Simulation summary

crystal & space group & case & theory & computed E$_{g}$ (direct) [eV] \\
\hline
HgZnSSe(11-20) surface & P3m1 & 6.1 Å film & DFT (PBEsol) & 1.545 \\